First-principles data

Within r2SCAN-L, V3B4 (Immm, orthorhombic) (under 6 GPa) is found to have a density of states within about 0.2 eV of the Fermi level of 0.405 states/eV per atom. Within hybrid DFT (HSE06), Y4NiGa3 (Imm2, orthorhombic) (cell parameters taken from Y4PtGa3) is found to have a density of states within about 0.2 eV of the Fermi level of 0.575 states/eV per atom. Zr2VS4Se2 (Cm) was studied in vdW-DF2, where its density of states within about 0.2 eV of the Fermi level equals 0.480 states/eV per atom, its spin polarisation near the Fermi level equals 90.94 % and its largest spin moment on one atom equals 1.226 μB. Within DFT (PBEsol), TaCoPtAl5 (Pmm2, orthorhombic) is found to have a density of states within about 0.2 eV of the Fermi level of 0.421 states/eV per atom, a shear modulus (Hill average) of 82.51 GPa, a Young's modulus (Hill average) of 210.3 GPa, a Poisson's ratio (Hill average) of 0.274, a longitudinal speed of sound in a polycrystal of 5.673 km/s and a transverse speed of sound in a polycrystal of 3.163 km/s. V2ReS6 (Cm, monoclinic) (ε_[010] = +1.5%, uniaxial) was studied in r2SCAN-L, where its density of states within about 0.2 eV of the Fermi level equals 0.443 states/eV per atom. Within DFT (LDA), Cu2SnGeO6 (Pmm2, orthorhombic) (ε_biax = -0.5% in the (001) plane) is found to have a density of states within about 0.2 eV of the Fermi level of 0.464 states/eV per atom. Within LAK, ZnRhTe (F-43m, cubic) (ε_biax = +2.4% in the (110) plane) (remark: doubtful: the differences between the cells may be largely numerical noise or rounding) is found to have a density of states within about 0.2 eV of the Fermi level of 0.428 states/eV per atom. Within DFT (LDA), ScGeSbSe4 (R3m, rhombohedral) is found to have a density of states within about 0.2 eV of the Fermi level of 0.089 states/eV per atom. Within vdW-DF, Mg3Sc2Co2 (C2/m, monoclinic) (ε_[001] = -1.6%, uniaxial) is found to have a density of states within about 0.2 eV of the Fermi level of 0.691 states/eV per atom. HfSc2PdCu2Zn3 (Amm2) (+1.5% biaxial strain in the (001) plane, other dimensions held) was studied in DFT (r2SCAN), where its density of states within about 0.2 eV of the Fermi level equals 0.725 states/eV per atom, its energy relative to the unstrained cell equals 5.371 meV/atom and its mean in-plane stress, positive in tension equals 3.305 GPa. Within DFT (PBEsol), ZnSn2Se3 (I4/mmm) (on the lattice of CdSn2Se3) is found to have a density of states within about 0.2 eV of the Fermi level of 0.135 states/eV per atom. Within DFT (PBEsol), V5CuCo4 (P4/mmm, tetragonal) is found to have a density of states within about 0.2 eV of the Fermi level of 1.142 states/eV per atom, a shear modulus (Hill average) of 71.06 GPa, a Young's modulus (Hill average) of 193.3 GPa, an elastic constant C11 of 368.9 GPa, an elastic constant C12 of 139.7 GPa and an elastic constant C13 of 180.1 GPa.